DFT results

bare W(110), surface W atom (bonded to 10 W, and to O and Cl of the adsorbate; 0.1 Å above the adsorbate-free surface's top heavy atom) beside the adsorbed product of the step MoO2Cl* → MoO2* + Cl* (earlier: MoO2Cl2 dissociates at its bond to Cl), coverage 0.88 per nm²; PBEsol ΔSCF on r²SCAN+rVV10 geometries (remark: its lab check passed, but had no case like this; the product may have lower forms); core-level W 4f7/2 binding energy (from the Fermi level, calibrated to one measured line) 31.65 eV; core-level W 4f7/2 binding-energy shift (relative to the substrate's own line) 0.26 eV